DFT results

formula, system, theory, intrinsic atomic orbital charge on the central Si [e], intrinsic atomic orbital charge on the leaving Si [e]
third transition state in the aqueous cleavage of the Si-Si bond of Si(OH)3-Si(OH)3 (a cluster model of silicon) by OH⁻, "3 further explicit waters, etchant at 1 mol/L, associative path; at this point: 2 H transfers", ωB97M-V/SMD//B3LYP-D4, 1.92, 1.18